Computed values

TiIrCuAl (F4̄3m, No. 216) by vdW-DF-cx (remark: doubtful: it includes the strain energy of another functional's geometry) -> heat of formation -0.68 eV per atom